Crystal & Space group & System & Method & Remark & Average electron effective mass [m_e] & lab value \\
\hline
monoclinic ordered Si$_{0.5}$Ge$_{0.5}$ & No. 15 & under 1 GPa & DFT (PBE) & doubtful & 0.27 & - \\
BiSb$_3$S$_6$ & - & two-dimensional (2D) nanosheet & DFT (PBEsol) & - & 0.16 & - \\
trigonal InBN$_2$ & No. 156 & - & DFT-LDA & - & 0.17 & - \\
monoclinic Sn$_2$CdO$_3$ & No. 12 & uniaxial [010] strain of +1.2% & DFT (PBE) & - & 0.43 & - \\
NaCrO2 & C2/m & -1.5% uniaxial strain along [001] & DFT (r2SCAN) & doubtful & 1.19 & - \\
Ga5AlP6 & P3m1 & +4.5% shear strain between [0001] and [1-100] & GLLB-SC & - & 0.41 & - \\
tetragonal ZnLiCsF$_4$ & No. 123 & - & DFT (PBE) & - & 0.54 & - \\
rhombohedral GaB$_3$SbN$_3$ & No. 160 & - & DFT (PBEsol) & - & 0.98 & - \\
trigonal ordered InSe$_{0.75}$S$_{0.25}$ & No. 156 & (0001) biaxial strain, ε$_∥$ = +1.5%, ε$_⊥$ = 0 & PBE+D3(BJ) & doubtful: the gap is so narrow that the bands may be inverted & 0.07 & - \\
brookite titanium dioxide & No. 61 & uniaxial [010] strain of -3% & DFT (PBE) & - & 1.31 & unstrained TiO2 (anatase, I41/amd): electron mass 1 m_e (approximate) \\
trigonal ordered W$_{0.5}$Mo$_{0.5}$Se$_2$ & No. 164 & - & GFN1-xTB (tight binding) & doubtful: it relaxed to a cell whose proportions differ from the given one's by over 8% & 1.12 & - \\
RbLiTa2O6 & Fm-3m & at 7.5 GPa & AM05 & - & 0.38 & - \\
orthorhombic Ga$_2$InP$_3$ & No. 36 & - & PW91 & - & 0.08 & - \\
tetragonal ordered Zr$_{0.25}$Ti$_{0.75}$O$_2$ & No. 115 & - & DFT (r2SCAN) & - & 0.74 & - \\
cubic ordered AlAs$_{0.75}$P$_{0.25}$ & No. 215 & - & DFT (PBEsol) & - & 0.30 & - \\
14H-silicon carbide & - & under 2.5 GPa & GFN1-xTB (tight binding) & - & 0.64 & SiC (α, wurtzite, P63mc) at ambient pressure: electron mass 0.6 m_e \\